Calculated properties

| Compound | Symmetry | Theory | Result |
|---|---|---|---|
| Y2Co5Ga2 | No. 166 | r²SCAN | 4d-projected local density of states at the Fermi level per eV per yttrium atom 0.39; 3d-projected local density of states at the Fermi level per eV per cobalt atom 0.71; 4s-projected local density of states at the Fermi level per eV per gallium atom 0.032; 4p-projected local density of states at the Fermi level per eV per gallium atom 0.22 |
| Y4NiIn | F-43m | r²SCAN | 4d-projected local density of states at the Fermi level per eV per yttrium atom 1.02; 3d-projected local density of states at the Fermi level per eV per nickel atom 0.36; 5s-projected local density of states at the Fermi level per eV per indium atom 0.025; 5p-projected local density of states at the Fermi level per eV per indium atom 0.43 |
| BaSrGe4 | No. 71 | r²SCAN | 5d-projected local density of states at the Fermi level per eV per barium atom 0.44; 4d-projected local density of states at the Fermi level per eV per strontium atom 0.26; 4s-projected local density of states at the Fermi level per eV per germanium atom 0.081; 4p-projected local density of states at the Fermi level per eV per germanium atom 0.32 |
| HfRh5In4 | No. 123 | r²SCAN | 5d-projected local density of states at the Fermi level per eV per hafnium atom 0.28; 4d-projected local density of states at the Fermi level per eV per rhodium atom 0.65; 5s-projected local density of states at the Fermi level per eV per indium atom 0.034; 5p-projected local density of states at the Fermi level per eV per indium atom 0.24 |
| Ca3Pt3Zn | No. 63 | r²SCAN | 3d-projected local density of states at the Fermi level per eV per calcium atom 0.24; 5d-projected local density of states at the Fermi level per eV per platinum atom 0.17; 3d-projected local density of states at the Fermi level per eV per zinc atom 0.009 |
| YHfRh | No. 62 | r²SCAN | 4d-projected local density of states at the Fermi level per eV per yttrium atom 0.74; 5d-projected local density of states at the Fermi level per eV per hafnium atom 0.96; 4d-projected local density of states at the Fermi level per eV per rhodium atom 0.22 |
| BaCo2Ge2 | I4/mmm | r²SCAN | 5d-projected local density of states at the Fermi level per eV per barium atom 0.16; 3d-projected local density of states at the Fermi level per eV per cobalt atom 0.37; 4s-projected local density of states at the Fermi level per eV per germanium atom 0.032; 4p-projected local density of states at the Fermi level per eV per germanium atom 0.20 |
| Sc2VAuN | No. 123 | r²SCAN | 3d-projected local density of states at the Fermi level per eV per scandium atom 0.54; 3d-projected local density of states at the Fermi level per eV per vanadium atom 0.70; 5d-projected local density of states at the Fermi level per eV per gold atom 0.077; 2p-projected local density of states at the Fermi level per eV per nitrogen atom 0.039 |
| La3Cu4Sn2Ge2 | No. 71 | r²SCAN | 5d-projected local density of states at the Fermi level per eV per lanthanum atom 0.40; 4f-projected local density of states at the Fermi level per eV per lanthanum atom 0.046; 3d-projected local density of states at the Fermi level per eV per copper atom 0.088; 5s-projected local density of states at the Fermi level per eV per tin atom 0.014; 5p-projected local density of states at the Fermi level per eV per tin atom 0.32; 4s-projected local density of states at the Fermi level per eV per germanium atom 0.006 |
| Sr2AmRuO6 | P21/c | r²SCAN | 4d-projected local density of states at the Fermi level per eV per strontium atom 0.008; 6d-projected local density of states at the Fermi level per eV per americium atom 0.036; 5f-projected local density of states at the Fermi level per eV per americium atom 0.32; 4d-projected local density of states at the Fermi level per eV per ruthenium atom 0.39; 2p-projected local density of states at the Fermi level per eV per oxygen atom 0.025 |
| SrRu2Zn2C | No. 123 | r²SCAN | 4d-projected local density of states at the Fermi level per eV per strontium atom 0.22; 4d-projected local density of states at the Fermi level per eV per ruthenium atom 0.84; 3d-projected local density of states at the Fermi level per eV per zinc atom 0.012; 2p-projected local density of states at the Fermi level per eV per carbon atom 0.12 |
| Rb2CrSe3 | No. 63 | r2SCAN+rVV10 | 3d-projected local density of states at the Fermi level per eV per chromium atom 0.84; 4p-projected local density of states at the Fermi level per eV per selenium atom 0.44 |
| V2RuRh3 | No. 10 | r²SCAN | 3d-projected local density of states at the Fermi level per eV per vanadium atom 1.04; 4d-projected local density of states at the Fermi level per eV per ruthenium atom 0.81; 4d-projected local density of states at the Fermi level per eV per rhodium atom 0.43 |
| Ti3Fe2Pd2As4 | Pm | r²SCAN | 3d-projected local density of states at the Fermi level per eV per titanium atom 0.47; 3d-projected local density of states at the Fermi level per eV per iron atom 0.26; 4d-projected local density of states at the Fermi level per eV per palladium atom 0.093; 4s-projected local density of states at the Fermi level per eV per arsenic atom 0.003; 4p-projected local density of states at the Fermi level per eV per arsenic atom 0.062 |
| Ta2Co3Ru | No. 194 | r²SCAN | 5d-projected local density of states at the Fermi level per eV per tantalum atom 1.13; 3d-projected local density of states at the Fermi level per eV per cobalt atom 1.25; 4d-projected local density of states at the Fermi level per eV per ruthenium atom 0.62 |
| Zr2CuAs3 | P-4m2 | r²SCAN | 4d-projected local density of states at the Fermi level per eV per zirconium atom 0.39; 3d-projected local density of states at the Fermi level per eV per copper atom 0.14; 4s-projected local density of states at the Fermi level per eV per arsenic atom 0.006; 4p-projected local density of states at the Fermi level per eV per arsenic atom 0.22 |
| Gd7O12 | No. 148 | r²SCAN | 5d-projected local density of states at the Fermi level per eV per gadolinium atom 0.043; 4f-projected local density of states at the Fermi level per eV per gadolinium atom 0.14; 2p-projected local density of states at the Fermi level per eV per oxygen atom 0.66 |
| Hf6ZrNb | No. 38 | r²SCAN | 5d-projected local density of states at the Fermi level per eV per hafnium atom 0.68; 4d-projected local density of states at the Fermi level per eV per zirconium atom 0.81; 4d-projected local density of states at the Fermi level per eV per niobium atom 0.97 |
| CrAg2Au8 | No. 2 | r²SCAN | 3d-projected local density of states at the Fermi level per eV per chromium atom 0.54; 4d-projected local density of states at the Fermi level per eV per silver atom 0.047; 5d-projected local density of states at the Fermi level per eV per gold atom 0.075 |
| PtBe12 | No. 139 | r²SCAN | 5d-projected local density of states at the Fermi level per eV per platinum atom 0.18 |
| Ag5RhBr12 | No. 12 | r2SCAN+rVV10 | 4d-projected local density of states at the Fermi level per eV per silver atom 0.65; 4d-projected local density of states at the Fermi level per eV per rhodium atom 0.56; 4p-projected local density of states at the Fermi level per eV per bromine atom 0.74 |
| Ti2RhIr | Cmmm | r²SCAN | 3d-projected local density of states at the Fermi level per eV per titanium atom 1.46; 4d-projected local density of states at the Fermi level per eV per rhodium atom 0.56; 5d-projected local density of states at the Fermi level per eV per iridium atom 0.30 |
| NaInGe | F-43m | r²SCAN | 5s-projected local density of states at the Fermi level per eV per indium atom 0.00; 5p-projected local density of states at the Fermi level per eV per indium atom 0.005; 4s-projected local density of states at the Fermi level per eV per germanium atom 0.00; 4p-projected local density of states at the Fermi level per eV per germanium atom 0.027 |
| Sr4AgZn3 | No. 25 | r²SCAN | 4d-projected local density of states at the Fermi level per eV per strontium atom 0.89; 4d-projected local density of states at the Fermi level per eV per silver atom 0.027; 3d-projected local density of states at the Fermi level per eV per zinc atom 0.005 |
| YScPtAu | P4mm | r²SCAN | 4d-projected local density of states at the Fermi level per eV per yttrium atom 0.76; 3d-projected local density of states at the Fermi level per eV per scandium atom 0.72; 5d-projected local density of states at the Fermi level per eV per platinum atom 0.25; 5d-projected local density of states at the Fermi level per eV per gold atom 0.099 |
| TiCoNiGa | No. 216 | r²SCAN | 3d-projected local density of states at the Fermi level per eV per titanium atom 0.43; 3d-projected local density of states at the Fermi level per eV per cobalt atom 0.10; 3d-projected local density of states at the Fermi level per eV per nickel atom 0.13; 4s-projected local density of states at the Fermi level per eV per gallium atom 0.005; 4p-projected local density of states at the Fermi level per eV per gallium atom 0.10 |
| BaSn2Bi | No. 63 | r2SCAN+rVV10 | 5d-projected local density of states at the Fermi level per eV per barium atom 0.33; 5s-projected local density of states at the Fermi level per eV per tin atom 0.058; 5p-projected local density of states at the Fermi level per eV per tin atom 0.62; 6s-projected local density of states at the Fermi level per eV per bismuth atom 0.073; 6p-projected local density of states at the Fermi level per eV per bismuth atom 0.45 |
| Zr2Co | No. 140 | r²SCAN | 4d-projected local density of states at the Fermi level per eV per zirconium atom 0.80; 3d-projected local density of states at the Fermi level per eV per cobalt atom 0.54 |
| TiAgAu2 | No. 123 | r²SCAN | 3d-projected local density of states at the Fermi level per eV per titanium atom 1.22; 4d-projected local density of states at the Fermi level per eV per silver atom 0.039; 5d-projected local density of states at the Fermi level per eV per gold atom 0.11 |
| Ba2Pt7Zn12 | No. 174 | r²SCAN | 5d-projected local density of states at the Fermi level per eV per barium atom 0.59; 5d-projected local density of states at the Fermi level per eV per platinum atom 0.17; 3d-projected local density of states at the Fermi level per eV per zinc atom 0.007 |
| BaIrZn3 | No. 129 | r²SCAN | 5d-projected local density of states at the Fermi level per eV per barium atom 0.82; 5d-projected local density of states at the Fermi level per eV per iridium atom 0.28; 3d-projected local density of states at the Fermi level per eV per zinc atom 0.011 |
| TiPd4Zn2In | No. 123 | r²SCAN | 3d-projected local density of states at the Fermi level per eV per titanium atom 1.52; 4d-projected local density of states at the Fermi level per eV per palladium atom 0.23; 3d-projected local density of states at the Fermi level per eV per zinc atom 0.006; 5s-projected local density of states at the Fermi level per eV per indium atom 0.073; 5p-projected local density of states at the Fermi level per eV per indium atom 0.38 |